{"compound": "wurtzite AlN", "space_group": "P63mc", "system": "Li on Al's site next to Mg on Al's site, charge 0, spin 3/2, about Cs symmetry, nucleus: Li with 4 N at 1.97 to 2.12 Å, part of the defect, 1.97 Å from the atom with the most spin", "method": "r2SCAN on HSE06 geometries", "a_iso(⁷Li) [MHz]": -4.27, "anisotropic ⁷Li hyperfine constant b (A∥ = a + 2b) [MHz]": -1.34, "e²qQ/h for ⁷Li [MHz]": 0.15, "local spin population from Voronoi analysis [electrons]": 0.102}